| compound | symmetry | case | method | static εr |
|---|---|---|---|---|
| scheelite-type CaZnF4 | - | - | r²SCAN | 12.4 |
| CsRbMg3SiAs4 | P2, #3 | - | r²SCAN | 11.8 |
| Cd2BeZnS2Se2 | Pm, #6 | - | r²SCAN | 9.1 |
| TiGeSi2O8 | Immm, #71 | +0.8% biaxial strain in the (001) plane | r²SCAN+D3(BJ) | 20.2 |